According to transition-state theory on r²SCAN+rVV10, the reaction MoCl5 → MoCl4* + Cl* at a full inhibitor layer of FC6H4NH2 (bound by FC6H4NH2 → C6H5NF* + ½ H2; 2.6 per nm²) on bare Mo(110) surface (cell footprint 1.54 nm², gas pressure set to 10 Pa) (remark: not checked against measurements; from a constrained structure, not a true saddle; the inhibitors move aside, over an unknown barrier; with estimated vibrations) has a log10 of the probability of reaction per gas-surface collision at 400 °C of 0.0.
At the transition-state theory on optB88-vdW//r²SCAN+rVV10 level, the reaction O-H* + Hf(NEtMe)4 → O-Hf(NEtMe)3* + HNEtMe (Hf(NEtMe)4 = tetrakis(ethylmethylamido)hafnium) on α-cristobalite SiO₂(101) slab terminated by single silanols at a coverage of 4.9 nm⁻² (cell footprint 1.63 nm², gas pressure set to 10 Pa) (remark: r2SCAN+rVV10 missed its lab check on sticking probabilities; an upper limit; no saddle was found) shows a log10 of the probability of reaction per gas-surface collision at 250 °C of 0.0.
According to transition-state theory on optB88-vdW//r²SCAN+rVV10, the reaction O-H* + Mo(NtBu)2(NMe2)2 → O-Mo(NtBu)2(NMe2)* + HNMe2 (with further changes of bonds; Mo(NtBu)2(NMe2)2 = bis(tert-butylimido)bis(dimethylamido)molybdenum) on TiN(111) capped by 1 ML O in the next-layer N positions, with one in three O bearing H (cell footprint 1.62 nm², gas pressure set to 10 Pa) (remark: r2SCAN+rVV10 missed its lab check on sticking probabilities; an upper limit; no saddle was found) has a log10 of the probability of reaction per gas-surface collision at 250 °C of 0.0.
According to transition-state theory on rev-vdW-DF2//r²SCAN+rVV10, the reaction MoO2Cl2 → MoOCl2* + O* at a full inhibitor layer of ethanol (bound by EtOH → C2H5O* + ½ H2; 6.7 per nm²), less one molecule per cell, on bare W(110) surface (cell footprint 1.48 nm², gas pressure set to 10 Pa) (remark: not checked against measurements; from a constrained structure, not a true saddle; the reference layer relaxed to a lower form; the top may be a constrained point on the way into the layer; the top of the way in, as none of the reaction's own was located; with estimated vibrations) has a log10 of the probability of reaction per gas-surface collision at 400 °C of -0.6.
At the transition-state theory on ωB97M-V//r²SCAN+rVV10 level, the reaction O-H* + HfCl4 → O-HfCl3* + HCl at a full inhibitor layer of aniline (bound by aniline + OH* → C6H6N* + H2O; 4.2 per nm²), less one molecule per cell, on amorphous HfO2 with 6.7 OH per nm² (1.19 nm² cell, gas at 10 Pa) (remark: not checked against measurements; from a constrained structure, not a true saddle; one patch of a glass that a learned potential made; the top may be a constrained point on the way into the layer; with estimated vibrations) shows a log10 of the probability of reaction per gas-surface collision at 250 °C of -0.1.
According to transition-state theory on rev-vdW-DF2//r²SCAN+rVV10, the reaction [C4H6O]H* + RuO4 → [C4H6O]ORuO2(OH)* at a full inhibitor layer of butanal (bound by butanal → C4H7O* + ½ H2; 3.8 per nm²) on bare Ru(0001) surface (cell footprint 1.57 nm², gas pressure set to 10 Pa) (remark: not checked against measurements; its electronic state is in doubt; with estimated vibrations) has a log10 of the probability of reaction per gas-surface collision at 250 °C of -1.7.